First-principles data

formula & case & method & remark & infrared intensity (per cell, field normal to the surface) [km/mol] \\
\hline
amorphous SiO2 with 4.1 OH per nm² & band of the C-C stretch of CH2 bonded to C and N (mixed with the Si-O stretch of OH bonded to Si; one mode per cell) at the reacting site after the step O-H* + SiMe3(NC4H8) → O-SiMe2(NC4H8)* + CH4, 1.5 nm² cell & r2SCAN+rVV10 & not checked against measurements; one small patch, and a learned potential made the glass; the product may have lower forms & 3.0 \\